DFT results

We ran r2SCAN+rVV10//rev-vdW-DF2 on HfI3 bound to the Si-terminated (210) face of HfSi (unit cell with b < c < a) (remark: the same calculation in rev-vdW-DF2 missed its lab check on binding energies) and found that its adsorption Gibbs free energy ΔG_ads(T, p) at T = 200 °C and p = 10 Pa, harmonic approximation is -3.10 eV, its adsorption Gibbs free energy ΔG_ads(T, p) at T = 300 °C and p = 10 Pa, harmonic approximation is -2.81 eV and its adsorption Gibbs free energy ΔG_ads(T, p) at T = 400 °C and p = 10 Pa, harmonic approximation is -2.53 eV.
We ran r2SCAN+rVV10//rev-vdW-DF2 on SiO* on the Si-terminated hexagonal MoSi2(10-11) surface (remark: the same calculation in rev-vdW-DF2 missed its lab check on binding energies) and found that its adsorption Gibbs free energy ΔG_ads(T, p) at T = 200 °C and p = 10 Pa, harmonic approximation is -1.82 eV, its adsorption Gibbs free energy ΔG_ads(T, p) at T = 300 °C and p = 10 Pa, harmonic approximation is -1.57 eV and its adsorption Gibbs free energy ΔG_ads(T, p) at T = 400 °C and p = 10 Pa, harmonic approximation is -1.33 eV.
When MoCl3 adsorbed on the (110) facet of Mo3Si with Si as the terminating layer is calculated with optB88-vdW//rev-vdW-DF2 (remark: the same calculation in rev-vdW-DF2 missed its lab check on binding energies), the adsorption Gibbs free energy ΔG_ads(T, p) at T = 200 °C and p = 10 Pa, harmonic approximation is -2.64 eV, the adsorption Gibbs free energy ΔG_ads(T, p) at T = 300 °C and p = 10 Pa, harmonic approximation is -2.35 eV and the adsorption Gibbs free energy ΔG_ads(T, p) at T = 400 °C and p = 10 Pa, harmonic approximation is -2.07 eV.
We ran rev-vdW-DF2 on SiH3CH2CHCH2 adsorbed on the Co/Si termination of CoSi(100) (remark: this method missed its lab check on binding energies; some starts fell apart, so it may be short-lived) and found that its adsorption Gibbs free energy ΔG_ads(T, p) at T = 200 °C and p = 10 Pa, harmonic approximation is -0.79 eV, its adsorption Gibbs free energy ΔG_ads(T, p) at T = 300 °C and p = 10 Pa, harmonic approximation is -0.50 eV and its adsorption Gibbs free energy ΔG_ads(T, p) at T = 400 °C and p = 10 Pa, harmonic approximation is -0.21 eV.
When the HF/Ir(211) adsorption system is calculated with rev-vdW-DF2 (remark: this method missed its lab check on binding energies), the adsorption Gibbs free energy ΔG_ads(T, p) at T = 200 °C and p = 10 Pa, harmonic approximation is 0.67 eV, the adsorption Gibbs free energy ΔG_ads(T, p) at T = 300 °C and p = 10 Pa, harmonic approximation is 0.86 eV and the adsorption Gibbs free energy ΔG_ads(T, p) at T = 400 °C and p = 10 Pa, harmonic approximation is 1.04 eV.
When CH3CH(CH3)OH adsorbed on the (110) facet of Al3Ti with Al as the terminating layer is calculated with r2SCAN+rVV10//rev-vdW-DF2 (remark: the same calculation in rev-vdW-DF2 missed its lab check on binding energies), the adsorption Gibbs free energy ΔG_ads(T, p) at T = 200 °C and p = 10 Pa, harmonic approximation is 0.32 eV, the adsorption Gibbs free energy ΔG_ads(T, p) at T = 300 °C and p = 10 Pa, harmonic approximation is 0.56 eV and the adsorption Gibbs free energy ΔG_ads(T, p) at T = 400 °C and p = 10 Pa, harmonic approximation is 0.80 eV.
When CH2NH adsorbed on an aluminum-terminated γ-TiAl(110) slab is calculated with rev-vdW-DF2 (remark: this method missed its lab check on binding energies), the adsorption Gibbs free energy ΔG_ads(T, p) at T = 200 °C and p = 10 Pa, harmonic approximation is -0.31 eV, the adsorption Gibbs free energy ΔG_ads(T, p) at T = 300 °C and p = 10 Pa, harmonic approximation is -0.03 eV and the adsorption Gibbs free energy ΔG_ads(T, p) at T = 400 °C and p = 10 Pa, harmonic approximation is 0.24 eV.
When CO adsorbed on Al/Co-terminated CoAl(110) is calculated with optB88-vdW//rev-vdW-DF2 (remark: the same calculation in rev-vdW-DF2 missed its lab check on binding energies), the adsorption Gibbs free energy ΔG_ads(T, p) at T = 200 °C and p = 10 Pa, harmonic approximation is -1.06 eV, the adsorption Gibbs free energy ΔG_ads(T, p) at T = 300 °C and p = 10 Pa, harmonic approximation is -0.83 eV and the adsorption Gibbs free energy ΔG_ads(T, p) at T = 400 °C and p = 10 Pa, harmonic approximation is -0.60 eV.
We ran optB88-vdW//rev-vdW-DF2 on WI4 adspecies on the Si termination of tetragonal WSi2(112) (remark: the same calculation in rev-vdW-DF2 missed its lab check on binding energies; the surface itself rearranges; some starts fell apart, so it may be short-lived) and found that its adsorption Gibbs free energy ΔG_ads(T, p) at T = 200 °C and p = 10 Pa, harmonic approximation is -2.29 eV, its adsorption Gibbs free energy ΔG_ads(T, p) at T = 300 °C and p = 10 Pa, harmonic approximation is -2.00 eV and its adsorption Gibbs free energy ΔG_ads(T, p) at T = 400 °C and p = 10 Pa, harmonic approximation is -1.71 eV.
When CH3CH2CH3 adsorbed on Si-terminated TaSi2(10-12) is calculated with optB88-vdW//rev-vdW-DF2 (remark: the same calculation in rev-vdW-DF2 missed its lab check on binding energies), the adsorption Gibbs free energy ΔG_ads(T, p) at T = 200 °C and p = 10 Pa, harmonic approximation is 0.65 eV, the adsorption Gibbs free energy ΔG_ads(T, p) at T = 300 °C and p = 10 Pa, harmonic approximation is 0.86 eV and the adsorption Gibbs free energy ΔG_ads(T, p) at T = 400 °C and p = 10 Pa, harmonic approximation is 1.06 eV.
We ran r2SCAN+rVV10//rev-vdW-DF2 on Ni(PF3)4 adsorbed on Ni-terminated δ-Ni2Si(100) (axes b < a < c) (remark: the same calculation in rev-vdW-DF2 missed its lab check on binding energies; some starts fell apart, so it may be short-lived) and found that its adsorption Gibbs free energy ΔG_ads(T, p) at T = 200 °C and p = 10 Pa, harmonic approximation is 0.57 eV, its adsorption Gibbs free energy ΔG_ads(T, p) at T = 300 °C and p = 10 Pa, harmonic approximation is 0.84 eV and its adsorption Gibbs free energy ΔG_ads(T, p) at T = 400 °C and p = 10 Pa, harmonic approximation is 1.12 eV.
When AlH(CH3)2 adsorbed on Al-terminated Al3Ta(110) is calculated with RPBE//rev-vdW-DF2 (remark: the same calculation in rev-vdW-DF2 missed its lab check on binding energies), the adsorption Gibbs free energy ΔG_ads(T, p) at T = 200 °C and p = 10 Pa, harmonic approximation is 0.41 eV, the adsorption Gibbs free energy ΔG_ads(T, p) at T = 300 °C and p = 10 Pa, harmonic approximation is 0.69 eV and the adsorption Gibbs free energy ΔG_ads(T, p) at T = 400 °C and p = 10 Pa, harmonic approximation is 0.97 eV.
When Al(CH3CH(CH2)CH3)2Cl adsorbed on Al-terminated θ-CuAl2(001) is calculated with optB88-vdW//rev-vdW-DF2 (remark: the same calculation in rev-vdW-DF2 missed its lab check on binding energies), the adsorption Gibbs free energy ΔG_ads(T, p) at T = 200 °C and p = 10 Pa, harmonic approximation is -0.33 eV, the adsorption Gibbs free energy ΔG_ads(T, p) at T = 300 °C and p = 10 Pa, harmonic approximation is -0.04 eV and the adsorption Gibbs free energy ΔG_ads(T, p) at T = 400 °C and p = 10 Pa, harmonic approximation is 0.24 eV.
We ran rev-vdW-DF2 on H2 adsorbed on the (111) facet of NiSi2 with Si as the terminating layer (remark: this method missed its lab check on binding energies) and found that its adsorption Gibbs free energy ΔG_ads(T, p) at T = 200 °C and p = 10 Pa, harmonic approximation is 0.61 eV, its adsorption Gibbs free energy ΔG_ads(T, p) at T = 300 °C and p = 10 Pa, harmonic approximation is 0.74 eV and its adsorption Gibbs free energy ΔG_ads(T, p) at T = 400 °C and p = 10 Pa, harmonic approximation is 0.86 eV.
When CH2CCHCCH adsorbed on the Ni/Si termination of NiSi(111) is calculated with optB88-vdW//rev-vdW-DF2 (remark: the same calculation in rev-vdW-DF2 missed its lab check on binding energies), the adsorption Gibbs free energy ΔG_ads(T, p) at T = 200 °C and p = 10 Pa, harmonic approximation is -2.67 eV, the adsorption Gibbs free energy ΔG_ads(T, p) at T = 300 °C and p = 10 Pa, harmonic approximation is -2.34 eV and the adsorption Gibbs free energy ΔG_ads(T, p) at T = 400 °C and p = 10 Pa, harmonic approximation is -2.02 eV.
When adsorbed AlH3(N(CH3)3) on Co(0001) is calculated with optB88-vdW//rev-vdW-DF2 (remark: the same calculation in rev-vdW-DF2 missed its lab check on binding energies), the adsorption Gibbs free energy ΔG_ads(T, p) at T = 200 °C and p = 10 Pa, harmonic approximation is -1.44 eV, the adsorption Gibbs free energy ΔG_ads(T, p) at T = 300 °C and p = 10 Pa, harmonic approximation is -1.18 eV and the adsorption Gibbs free energy ΔG_ads(T, p) at T = 400 °C and p = 10 Pa, harmonic approximation is -0.92 eV.
We ran optB88-vdW//rev-vdW-DF2 on CHD* on Cu(111) (chd: 1,3-cyclohexadiene) (remark: the same calculation in rev-vdW-DF2 missed its lab check on binding energies) and found that its adsorption Gibbs free energy ΔG_ads(T, p) at T = 200 °C and p = 10 Pa, harmonic approximation is 0.46 eV, its adsorption Gibbs free energy ΔG_ads(T, p) at T = 300 °C and p = 10 Pa, harmonic approximation is 0.70 eV and its adsorption Gibbs free energy ΔG_ads(T, p) at T = 400 °C and p = 10 Pa, harmonic approximation is 0.94 eV.
When SiCl2 adsorbed on Si-terminated ZrSi2(021) (axes c < a < b) is calculated with optB88-vdW//rev-vdW-DF2 (remark: the same calculation in rev-vdW-DF2 missed its lab check on binding energies), the adsorption Gibbs free energy ΔG_ads(T, p) at T = 200 °C and p = 10 Pa, harmonic approximation is -0.97 eV, the adsorption Gibbs free energy ΔG_ads(T, p) at T = 300 °C and p = 10 Pa, harmonic approximation is -0.71 eV and the adsorption Gibbs free energy ΔG_ads(T, p) at T = 400 °C and p = 10 Pa, harmonic approximation is -0.46 eV.
When MoH2Cp2 adsorbed on Mo/N-terminated β-Mo2N(001) is calculated with r2SCAN+rVV10//rev-vdW-DF2 (remark: the same calculation in rev-vdW-DF2 missed its lab check on binding energies), the adsorption Gibbs free energy ΔG_ads(T, p) at T = 200 °C and p = 10 Pa, harmonic approximation is -2.94 eV, the adsorption Gibbs free energy ΔG_ads(T, p) at T = 300 °C and p = 10 Pa, harmonic approximation is -2.64 eV and the adsorption Gibbs free energy ΔG_ads(T, p) at T = 400 °C and p = 10 Pa, harmonic approximation is -2.35 eV.
When the BH3/Mo(321) adsorption system is calculated with RPBE//rev-vdW-DF2 (remark: the same calculation in rev-vdW-DF2 missed its lab check on binding energies), the adsorption Gibbs free energy ΔG_ads(T, p) at T = 200 °C and p = 10 Pa, harmonic approximation is -1.15 eV, the adsorption Gibbs free energy ΔG_ads(T, p) at T = 300 °C and p = 10 Pa, harmonic approximation is -0.91 eV and the adsorption Gibbs free energy ΔG_ads(T, p) at T = 400 °C and p = 10 Pa, harmonic approximation is -0.66 eV.
When BH2N(C(CH3)(NCH3))(CH3) adsorbed on the Rh(111) surface is calculated with rev-vdW-DF2 (remark: this method missed its lab check on binding energies), the adsorption Gibbs free energy ΔG_ads(T, p) at T = 200 °C and p = 10 Pa, harmonic approximation is -1.34 eV, the adsorption Gibbs free energy ΔG_ads(T, p) at T = 300 °C and p = 10 Pa, harmonic approximation is -1.02 eV and the adsorption Gibbs free energy ΔG_ads(T, p) at T = 400 °C and p = 10 Pa, harmonic approximation is -0.71 eV.
When adsorbed SiI2 on the Ru/Si-terminated (110) surface of CsCl-type RuSi is calculated with rev-vdW-DF2 (remark: this method missed its lab check on binding energies; some starts fell apart, so it may be short-lived), the adsorption Gibbs free energy ΔG_ads(T, p) at T = 200 °C and p = 10 Pa, harmonic approximation is -1.39 eV, the adsorption Gibbs free energy ΔG_ads(T, p) at T = 300 °C and p = 10 Pa, harmonic approximation is -1.13 eV and the adsorption Gibbs free energy ΔG_ads(T, p) at T = 400 °C and p = 10 Pa, harmonic approximation is -0.87 eV.
When SiH3N(CH3)2 adsorbed on W(110) is calculated with RPBE//rev-vdW-DF2 (remark: the same calculation in rev-vdW-DF2 missed its lab check on binding energies), the adsorption Gibbs free energy ΔG_ads(T, p) at T = 200 °C and p = 10 Pa, harmonic approximation is -0.60 eV, the adsorption Gibbs free energy ΔG_ads(T, p) at T = 300 °C and p = 10 Pa, harmonic approximation is -0.29 eV and the adsorption Gibbs free energy ΔG_ads(T, p) at T = 400 °C and p = 10 Pa, harmonic approximation is 0.01 eV.
We ran rev-vdW-DF2 on Ru(cymene)(chd) adsorbed on Ru(10-15) (chd: 1,3-cyclohexadiene, cymene: p-cymene) (remark: this method missed its lab check on binding energies) and found that its adsorption Gibbs free energy ΔG_ads(T, p) at T = 200 °C and p = 10 Pa, harmonic approximation is -4.28 eV, its adsorption Gibbs free energy ΔG_ads(T, p) at T = 300 °C and p = 10 Pa, harmonic approximation is -3.97 eV and its adsorption Gibbs free energy ΔG_ads(T, p) at T = 400 °C and p = 10 Pa, harmonic approximation is -3.66 eV.